r2SCAN meta-GGA run on ScTl3 (Pm-3m), (111) surface (remark: on (111), with the saddle 0.01 eV below the gas) finished: DFT-r2SCAN reaction barrier for H₂O dissociation starting from the free molecule and clean surface = 0.00 eV